With r2SCAN, we obtain for Ag16Cu8ReP7Se32 [P1, triclinic] a shear modulus of 15 GPa and a Young's modulus of 39 GPa.

With r2SCAN+U, we obtain for Ba15Cu8ScO24 [P1] a shear modulus of 37 GPa and a Young's modulus of 96 GPa.

Calculations on ZrSiTe [P4/nmm, tetragonal] with r2SCAN+D4 yield a shear modulus of 41 GPa and a Young's modulus of 95 GPa.

With PBEsol, we obtain for CoPd3Si8 [Pm-3m, cubic] a shear modulus of 26 GPa and a Young's modulus of 74 GPa.